First-principles data

Crystal	Symmetry	Functional	Average net Bader charge per Cu atom [e]	Average net Bader charge per Ga atom [e]	Average net Bader charge per Te atom [e]
rhombohedral GaCuTe2	R3m, rhombohedral	r2SCAN+rVV10	0.19	0.64	-0.42